DFT-HSE06 predicts that Cd3Zn3S4Se2 (100) in C2, #5 (12.1 Å slab) has a surface energy per unit area of 0.35 J m-2.
DFT-HSE06 predicts that the (110) surface plane of lanthanum rhodium phosphide (LaRhP) in I4_1md, #109 (4.3 Å slab) (remark: doubtful: it includes the strain energy of another functional's geometry) has a surface energy per unit area of 1.13 J m-2.
DFT-r2SCAN predicts that the (110) surface of Mg2ZrTi in P4mm (10.5 Å film) has a surface energy per unit area of 1.39 J m-2.
DFT-HSE06 predicts that the (001) surface of Ca3InN3 in Cmcm (7.5 Å film) has a surface energy per unit area of 0.62 J m-2.
DFT-r2SCAN gives intermetallic Ti2RuAl3 (10-10) in P6_3/mmc, #194 (13.2 Å slab) a surface energy per unit area of 1.69 J m-2.
DFT-r2SCAN predicts that alpha-YC2 (001) (6.1 Å slab) has a surface energy per unit area of 1.11 J m-2.
MS-PBEl gives ordered Ba2As0.5P0.5 (101) in P4/mmm, #123 (17.6 Å slab) (remark: doubtful: it includes the strain energy of another functional's geometry) a surface energy per unit area of 0.30 J m-2.
DFT (LDA) predicts that the (10-10) surface plane of scandium zirconium oxide (Sc2ZrO) in P6_3/mmc, #194 (8.2 Å slab) (remark: doubtful: it includes the strain energy of another functional's geometry) has a surface energy per unit area of 1.85 J m-2.